When N4 Nb1 Ta3 (C2, #5) is calculated with DFT-PBE, the mean distance from Nb to its 6 nearest neighbours is 2.246 Å and the mean distance from Ta to its 6 nearest neighbours is 2.236 Å.
We ran r2SCAN+D3(BJ) on Nb4S3Se4Te (Cm) and found that its mean distance from Nb to its 6 nearest neighbours is 2.576 Å.
When F1 Nb1 O7 Sb2 (Cmmm, #65) is calculated with DFT-PBE, the mean distance from Nb to its 6 nearest neighbours is 1.993 Å.
We ran DFT-PBEsol on Nb1 O8 Ta1 Ti2 (Pm, #6) and found that its mean distance from Nb to its 6 nearest neighbours is 2.036 Å and its mean distance from Ta to its 6 nearest neighbours is 2.012 Å.
We ran DFT-PBEsol on C5 Nb2 Ta3 (Cm, #8) and found that its mean distance from Nb to its 6 nearest neighbours is 2.263 Å.
We ran DFT-PBE on Nb1 P4 Ta3 (C2, #5) and found that its mean distance from Nb to its 6 nearest neighbours is 2.542 Å and its mean distance from Ta to its 6 nearest neighbours is 2.540 Å.
We ran DFT (r2SCAN) on Nb3 P4 Ta1 (C2, #5) and found that its mean distance from Nb to its 6 nearest neighbours is 2.539 Å and its mean distance from Ta to its 6 nearest neighbours is 2.537 Å.